Calculated properties

| Formula | Case | Theory | Remark | E_removal (easiest site found, any ligands from the surface) [eV] |
|---|---|---|---|---|
| H-terminated Si(111) surface, one H atop each top Si atom, after I substitution of 7.8 H nm⁻² | removal of one surface atom as SiI2(g), cell area 1.15 nm² | HSE06//r²SCAN+rVV10 | not checked against measurements; an upper bound | 4.55 |